TiN(001)/amorphous ZrO₂/TiN(001) with an excess of 5.2 O atoms nm⁻², N on O's site (2.0 Å into the amorphous ZrO2 from the electrode's outer plane; nearest its centre are N at 0.0 Å, Ti at 1.8 Å and Zr at 2.1 Å) in a stack | PBEsol on r2SCAN geometries (remark: atoms' shifts narrowly missed their lab check; one small model of the interface) | initial-state shift in the 2p binding energy of one titanium atom caused by the defect centered 1.8 Å away: -0.84 eV | initial-state shift in the 3d binding energy of one zirconium atom caused by the defect centered 2.1 Å away: -0.38 eV | initial-state shift in the 3d binding energy of one zirconium atom caused by the defect centered 2.2 Å away: -0.31 eV | initial-state shift in the 1s binding energy of one oxygen atom caused by the defect centered 2.6 Å away: -0.08 eV | initial-state shift in the 1s binding energy of one oxygen atom caused by the defect centered 2.8 Å away: -0.08 eV | initial-state shift in the 1s binding energy of one oxygen atom caused by the defect centered 2.9 Å away: -0.07 eV